DFT results

| compound | functional | Poisson's ratio (Hill) | longitudinal wave speed cL in a polycrystal [km/s] | vt (polycrystal) [km/s] | ΘD (elastic) [K] | experiment |
|---|---|---|---|---|---|---|
| zinc-blende CdTe | DFT (PBEsol) | 0.348 | 3.214 | 1.553 | 160.0 | Poisson's ratio = 0.41 (zincblende), longitudinal speed of sound = 3.4 km/s (zincblende, 300 K), transverse speed of sound = 1.7 km/s (zincblende, 300 K), Debye temperature = 162 K |